Calculated properties

cubic Si [Fd-3m], Si-site Cd at a full 60° dislocation, Burgers vector 1/2⟨110⟩, line along ⟨110⟩, glide plane (111), core structure: glide set, with a 5/7 ring and its core atoms paired along the line, one defect per 15.4 Å of line | HSE06 on r²SCAN geometries (remark: not checked against measurements) | lowest-formation-energy charge state in the dislocation core, EF at midgap: -1 e | lowest-formation-energy charge state in the bulk crystal, EF at midgap: -1 e | 0/-1 charge-state transition energy at the dislocation core, referenced to the bulk valence band edge: 0.28 eV | bulk defect level (+1/0) above Ev: 0.20 eV | bulk defect level (0/-1) above Ev: 0.47 eV | bulk defect level (-1/-2) above Ev: 0.83 eV